Compound & Symmetry & Case & Method & Remark & Result \\
\hline
rock-salt scandium mononitride & - & - & r2SCAN+rVV10//rev-vdW-DF2 & not checked against measurements; counts from a magnetic state of an element, which rev-vdW-DF2 finds nonmagnetic & enthalpy of formation at 298 K from solid Sc and N₂ gas at 1 bar (harmonic approximation) -2.263 eV/atom \\
the gas-phase dissociative electron attachment e⁻ + SnH3Ph → SnH3 + Ph⁻ & - & - & CCSD(T)//ωB97X-D3(BJ) & not checked against measurements & thermochemical threshold E_th(0 K) 2.25 eV \\
the gas-phase dissociative ionization e⁻ + TaH3 → TaH2⁺ + H + 2 e⁻ & - & - & CCSD(T)//ωB97X-D3(BJ) & not checked against measurements & thermochemical threshold E_th(0 K) 10.55 eV \\
gaseous SiH2(NiPr2) & - & name: (diisopropylamido)dihydridosilicon & binary-encounter-Bethe (BEB) theory on Hartree-Fock orbitals with an ωB97M-V threshold & not checked against measurements & maximum total electron-impact ionization cross section 21.7 Å²; electron energy at the peak of the ionisation cross section 73 eV \\
wurtzite GaN with Zn on 8.33% of the cation sites and Zr on 8.33% of the cation sites & - & (0001) film at -2% biaxial strain, one quasi-random Ga40Zn4Zr4N48 cell & r2SCAN+rVV10 & this method missed its lab check & in-plane optical dielectric constant (perpendicular to c) 5.65; high-frequency relative permittivity ε_∞ along c 6.00 \\
Al(CH₃)F₂ on the Al/Ni-terminated (110) surface of NiAl & - & - & r2SCAN+rVV10//rev-vdW-DF2 & the same calculation in rev-vdW-DF2 missed its lab check on binding energies & free energy of adsorption with harmonic vibrational contributions at 200 °C and 10 Pa -0.71 eV; free energy of adsorption with harmonic vibrational contributions at 300 °C and 10 Pa -0.44 eV; free energy of adsorption with harmonic vibrational contributions at 400 °C and 10 Pa -0.17 eV \\
NH₃ on GaN(101̄0) capped by one F per surface Ga and one H per surface N & - & molecularly adsorbed at 1.01 per nm² & RPBE-D3//r2SCAN+rVV10 & not checked against measurements & E_ads (negative for stable adsorption) -0.64 eV \\
zinc-blende boron phosphide & F4̄3m, No. 216 & W_B, q = -1, no scattering by free electrons or holes & HSE06 (partly with r2SCAN force constants) + T-matrix and Boltzmann transport & the same calculation in r2SCAN missed its lab check on dopants that give free carriers; rough, as it's largely extrapolated to long waves; from a small supercell, whose images affect the defect strongly & 300 K lattice thermal conductivity at a defect density of 1E21 cm-3 29.5 W/m-K \\
amorphous In-Ga-Zn oxide (In:Ga:Zn = 1:1:2) & - & O atom (bonded to 1 In and 3 Zn; 2.91 Å from the defect) at an O vacancy holding one H (charge +1; as H on metal; the missing O was bonded to 2 In and 2 Zn; nearest metals In at 1.9 Å, Zn at 2.5 Å, In at 2.6 Å, Zn at 3.0 Å and Zn at 3.4 Å) & LAK on r2SCAN geometries & such values missed their lab check; a learned potential made the glass & NQCC C_Q for ¹⁷O -3.81 MHz \\
gas-phase reaction BH2Br → BH2 + Br & - & - & CCSD(T)//PBE0-D3(BJ) & not checked against measurements & heat of reaction, ΔH, at 298 K 443.0 kJ/mol \\
antiparallel bilayer of GaSe-type AlS on H-MoTe2 in AbA CbbC stacking & - & stacking sequence read from the bottom up, capital letters denote anions, lattice-matched by strain & optB86b-vdW & not checked against measurements & theoretical band-gap energy 0.7 eV \\
S_O defect in a free-standing SnO monolayer & - & - & hybrid DFT (HSE06) & such sites, shapes and spins missed their lab check & total spin magnetisation (q = +2) 0.0 μB; shortest S–Sn interatomic distance at charge +2 2.56 Å; Q_B(S) at q = +2 -1.00 e; total spin magnetisation (q = +1) 1 μB; shortest S–Sn interatomic distance at charge +1 2.50 Å; Q_B(S) at q = +1 -1.01 e \\
tetragonal SrTiO3 & I4/mcm & vacancy of O next to a vacancy of Sr, charge +1, spin 1/2, on the O site with 4 Sr and 2 Ti at a mean 2.49 Å, about C1 symmetry, nucleus: Sr with 12 O at 2.64 to 2.96 Å, 2.94 Å from the atom with the most spin & r2SCAN on HSE06 geometries & this charge is never the stable one; some of the distortion may be the host's own & C_Q(⁸⁷Sr) -19.2 MHz; ∫(ρ↑ − ρ↓) dV over the atom's Voronoi cell -0.003 electrons \\
O-deficient site (V_O) with 2 F added, close to the a-Al₂O₃/a-InGaZnO₄ interface & - & at a depth of 0.7 Å in amorphous InGaZnO₄ from interface 2 & HISS & one site in one model; shallow levels aren't counted & stable defect charge at E_F − E_V = 0, with E_V that of a-InGaZnO₄ 2 e; stable charge q with the Fermi energy at the amorphous InGaZnO₄ conduction-band edge 0.00 e \\
extra carbon atom in an interstitial position near the SiO₂/SiC(112̄0) boundary (4H polytype) & - & 4.7 Å into the amorphous SiO2 from interface 1, bonded to 2 O + 1 Si at charge +2, bonded to 1 O + 2 Si at charge -2, Fermi level at the VBM of 4H-SiC, against graphite & HISS & one site in one model; includes a wider rearrangement of the stack; not converged with the cell's size; not checked against measurements & formation energy of the defect with charge q = +2 1.17 eV \\
adlayer of iPr-dad on Co/Si-terminated CoSi2(110) & - & 1.62 nm² cell, iPr-dad: 1,4-diisopropyl-1,4-diazabutadiene & rev-vdW-DF2 & not checked against measurements; a forced packing, past saturation & E_ads per adsorbate at 3.1 nm⁻² (average, negative = bound) -0.66 eV \\
diamond cubic silicon & - & Pt_Si-B_Si, charge 0, spin 1/2, about C3v symmetry, nucleus: Si with 1 B at 2.07 Å and 3 Si at 2.38 to 2.40 Å, 2.07 Å from the atom with the most spin, mean of 3 alike & hybrid DFT (HSE06) & rough, as it's sensitive to the k-mesh; the isotropic part lacks core polarization & eigenvalue of A(²⁹Si) closest to zero 13.6 MHz; intermediate-magnitude principal value of the ²⁹Si hyperfine tensor 14.4 MHz; largest-magnitude principal component of A(²⁹Si) 15.9 MHz \\
β-silicon nitride & P6₃/m, No. 176 & Mn_Si, most stable geometry for each charge state & DFT (r2SCAN) & the supercell may bias an open shell's anisotropy; not checked against measurements & strain derivative of the defect formation energy, dE_f/dε, for biaxial tension in the (001) plane, q = -2, E_F at the VBM -254 meV/%; rate of change of the formation energy with uniaxial-stress tensile strain along [100], q = -2, Fermi energy at the valence band edge, lowest value over orientations -111 meV/%; max. dE_f/dε over orientations (uniaxial stress ∥ [100], tensile ε > 0, q = -2, E_F = E_VBM) -26 meV/% \\
N₂H₄ + Cl → NH₂NH + HCl reaction with all species adsorbed on W(110) & - & - & RPBE//rev-vdW-DF2 & not checked against measurements & reaction energy at infinite separation of the adsorbed species 0.96 eV \\
the reaction N2* → 2 N* on Ru(0001) precovered with 9.8 NH per nm² & - & 1.02 nm² cell & RPBE//rev-vdW-DF2 & not checked against measurements; the layer rearranges into a higher form than its reference, and a lower one may exist & reaction energy at infinite separation of the adsorbed species 0.88 eV \\
dissociative ionization of gas-phase SiHCl₃ by electron impact to give SiCl₃⁺ + H + 2e⁻ & - & - & ωB97M-V//ωB97X-D3(BJ) & not checked against measurements & thermochemical threshold E_th(0 K) 11.68 eV \\
IGZO & P2/m, No. 10 & Zn_In, Ga and Zn ordered in rows, charge +1, spin 1, on the In site with 6 O at a mean 2.19 Å, about Cs symmetry, nucleus: O with 2 Zn at 2.04 to 2.05 Å and 2 In at 2.16 to 2.22 Å, 2.61 Å from the atom with the most spin, mean of 2 alike & r2SCAN on HSE06 geometries & in a test radical the isotropic part was over 25% off the all-electron value & ¹⁷O isotropic hyperfine coupling constant -16.1 MHz; anisotropic ¹⁷O hyperfine coupling constant b (A∥ = a + 2b) -16.6 MHz \\
amorphous mixed oxide of indium, gallium and zinc in the atomic proportions 10:1:1 & - & In atom (bonded to 5 O at 2.07 to 2.24 Å), quenched, defect-free, sample ID 2 & HSE06 on r2SCAN geometries & such values missed their lab check, which had only other elements; a learned potential made the glass & ¹¹⁵In quadrupolar coupling constant C_Q -285 MHz \\
gaseous MoF2(NH2) & - & name: amidodifluoromolybdenum & ωB97M-V//ωB97X-D3(BJ) & - & E(cation//cation) − E(cation//neutral) -0.49 eV \\